Computed values

crystal, space group, theory, result
O5Sc2Ti, "Cmc21, no. 36", HSE06, calculated minimum direct energy gap 5.03 eV
In2O6SnZn, "Ibca, no. 73", G0W0 with the Bethe-Salpeter equation (from r2SCAN), calculated optical gap E_opt from G_0W_0 plus the Bethe-Salpeter equation 2.86 eV; lowest direct excitonic transition energy from G₀W₀ and the Bethe–Salpeter equation 2.86 eV; calculated electron–hole binding energy counted in the optical gap E_opt 0.18 eV
CaGeN, "P4/nmm, no. 129", r2SCAN+rVV10, V/N 15.7 A^3/atom
InAl3P4, P-43m, r2SCANh, calculated band gap 2.52 eV